Q: What does r2SCAN molecular dynamics give for the recoil ejection of MoCl from the surface of clean Mo(100) surface after addition of 1.3 Cl/nm² (kick along the outward normal to the group MoCl as a whole with ligands that it shared with its neighbours, which has 9 Mo-Mo and 1 Cl-Mo bonds to the surface and whose Mo lies 2.11 Å below the highest atom, 0.79 nm² cell at 0 K, one trajectory after a recoil of 8.232 eV)?
A: The spin magnetic moment within the atom-centered spheres of the MoCl at 171.19 fs into the trajectory is 3.94 μ_B, the spin magnetic moment within the atom-centered spheres of the MoCl at 220.31 fs into the trajectory is 4.06 μ_B and the spin magnetic moment within the atom-centered spheres of the MoCl at 287.29 fs into the trajectory is 4.02 μ_B.